DFT results

Q: What does r2SCAN give for ScVN<sub>2</sub> (space group #194)?
A: The total magnetic moment per atom is 0.00 μB/atom.

Q: What does HSE06 give for Cs<sub>4</sub>ZnP<sub>2</sub> (space group #166)?
A: The total magnetic moment per atom is 0.00 μB/atom.

Task: estimate the HSE06 result for ZrTiRu<sub>4</sub>Ge<sub>2</sub> (space group #123).
Answer: total magnetic moment per atom 0.00 μB/atom

Q: What does r²SCAN+rVV10 give for AgAl3As2Te2 (space group P-4m2)?
A: The total magnetic moment per atom is 0.00 μB/atom.

Task: estimate the r²SCAN+U result for YTi<sub>3</sub>O<sub>6</sub> (space group #206).
Answer: total magnetic moment per atom 0.00 μB/atom

Task: estimate the r2SCAN result for gallium arsenate (GaAsO<sub>4</sub>) (space group #65).
Answer: total magnetic moment per atom 0.00 μB/atom

Task: estimate the HSE06 result for MgMo<sub>2</sub>N<sub>2</sub>S<sub>2</sub> (space group #164).
Answer: total magnetic moment per atom 0.00 μB/atom

Task: estimate the HSE06 result for K<sub>2</sub>Hf<sub>3</sub>O<sub>6</sub>(O<sub>2</sub>) (space group #12).
Answer: total magnetic moment per atom 0.00 μB/atom

Q: What does r2SCAN give for Pd<sub>3</sub>SnO<sub>8</sub> (space group #3)?
A: The total magnetic moment per atom is 0.00 μB/atom.

Task: estimate the r²SCAN+rVV10 result for PbCuCrS3 (space group Pnma) (remark: the magnetic order is undecided).
Answer: total magnetic moment per atom 0.50 μB/atom

Task: estimate the r2SCAN result for Li<sub>2</sub>SnSe<sub>2</sub>Cl<sub>2</sub> (space group #166).
Answer: total magnetic moment per atom 0.00 μB/atom

Q: What does vdW-DF-cx give for tin sesquisulfide (Sn<sub>2</sub>S<sub>3</sub>) (space group #194)?
A: The total magnetic moment per atom is 0.00 μB/atom.

Task: estimate the r2SCAN result for Mn<sub>3</sub>As (space group #82).
Answer: total magnetic moment per atom 0.00 μB/atom

Task: estimate the r2SCAN result for Hf<sub>3</sub>SiC<sub>4</sub> (space group #160).
Answer: total magnetic moment per atom 0.00 μB/atom

Task: estimate the r²SCAN+rVV10 result for Sn<sub>5</sub>Te<sub>4</sub>I (space group #87).
Answer: total magnetic moment per atom 0.00 μB/atom

Q: What does r²SCAN+U give for YCuO<sub>2</sub> (space group #13)?
A: The total magnetic moment per atom is 0.00 μB/atom.

Task: estimate the PBE0 result for GdAu<sub>3</sub>O<sub>6</sub> (space group #147) (remark: the magnetic order is undecided).
Answer: total magnetic moment per atom 0.70 μB/atom

Task: estimate the r2SCAN result for Sc<sub>7</sub>O<sub>8</sub> (space group #225).
Answer: total magnetic moment per atom 0.00 μB/atom

Task: estimate the r²SCAN+U result for orthorhombic Li<sub>3</sub>CrF<sub>6</sub> (remark: the magnetic order is undecided).
Answer: total magnetic moment per atom 0.00 μB/atom

Task: estimate the r2SCAN result for Cu5HgSn2Te4Se4 (space group P-42m).
Answer: total magnetic moment per atom 0.00 μB/atom

Task: estimate the r²SCAN+U result for AlTiSiO<sub>5</sub> (space group #62).
Answer: total magnetic moment per atom 0.00 μB/atom

Task: estimate the r²SCAN+rVV10 result for SbPO4 (space group P21/m).
Answer: total magnetic moment per atom 0.00 μB/atom

Q: What does r2SCAN give for Zn<sub>7</sub>Ga<sub>24</sub>O<sub>4</sub>N<sub>26</sub> (space group #44)?
A: The total magnetic moment per atom is 0.00 μB/atom.

Q: What does r²SCAN+U give for LiBaV<sub>2</sub>Si<sub>4</sub>O<sub>12</sub> (space group #11)?
A: The total magnetic moment per atom is 0.00 μB/atom.

Q: What does r²SCAN+U give for YWO4 (space group Cmmm)?
A: The total magnetic moment per atom is 0.00 μB/atom.

Q: What does r2SCAN give for MgAl<sub>2</sub> (space group #227)?
A: The total magnetic moment per atom is 0.00 μB/atom.

Q: What does r2SCAN give for NaCuGa<sub>2</sub>Te<sub>4</sub> (space group #121)?
A: The total magnetic moment per atom is 0.00 μB/atom.

Q: What does HSE06 give for HgZn2Te3 (space group Cmc21)?
A: The total magnetic moment per atom is 0.00 μB/atom.

Task: estimate the r2SCAN result for Fe<sub>3</sub>Ru<sub>3</sub>Al<sub>4</sub>Si<sub>6</sub> (space group #118).
Answer: total magnetic moment per atom 0.00 μB/atom

Q: What does r²SCAN+rVV10 give for In4As2Se9 (space group P31m)?
A: The total magnetic moment per atom is 0.00 μB/atom.

Q: What does r2SCAN give for MnSi<sub>3</sub>C<sub>2</sub>N<sub>2</sub> (space group #115)?
A: The total magnetic moment per atom is 0.00 μB/atom.

Q: What does r2SCAN give for molybdenum dichloride dioxide (MoO<sub>2</sub>Cl<sub>2</sub>) (space group #36)?
A: The total magnetic moment per atom is 0.00 μB/atom.